Simulation summary

Within r²SCAN on HSE06 geometries, Sc on Al's site next to a vacancy of Al in wurtzite AlN (space group P63mc) (charge -2, spin 1/2, about C1 symmetry, nucleus: Sc with 5 N at 1.93 to 2.72 Å, part of the defect, 4.36 Å from the atom with the most spin) (remark: not checked against measurements) is found to have a scandium-45 quadrupole coupling constant (QCC) of -31.9 MHz. Sc replacing Si paired with O replacing C in 4H-silicon carbide (4H polytype, charge 0, spin 1/2, on the hexagonal site of C and the quasi-cubic site of Si, about C1 symmetry, nucleus: Sc with 1 O at 2.05 Å and 3 C at 2.11 to 2.15 Å, part of the defect, 3.05 Å from the atom with the most spin) was studied in PBEsol on HSE06 geometries (remark: not checked against measurements), where its scandium-45 quadrupole coupling constant (QCC) equals 14.0 MHz. Within DD-PBE0 on HSE06 geometries, a vacant O site paired with Sc replacing Hf in ordered Hf₀.₅Zr₀.₅O₂ (space group Pc, no. 7) (polar orthorhombic phase, Hf and Zr in alternate (001) planes, charge +2, spin 1/2, on the O site with 2 Hf and 1 Zr at a mean 2.11 Å, about C1 symmetry, nucleus: Sc with 6 O at 2.05 to 2.24 Å, part of the defect, 2.24 Å from the atom with the most spin) (remark: not checked against measurements; the sign means little, as η is near 1) is found to have a scandium-45 quadrupole coupling constant (QCC) of -31.8 MHz. Within HSE, Sc on Mg's site next to a vacancy of Mg in MgO (space group Fm-3m) (charge +1, spin 1, about C2v symmetry, nucleus: Sc with 6 O at 2.04 to 2.18 Å, part of the defect, 4.6 Å from the atom with the most spin) (remark: not checked against measurements; HSE06, which gave the structure, may spread the hole too far) is found to have a scandium-45 quadrupole coupling constant (QCC) of 7.58 MHz and a η of 0.78.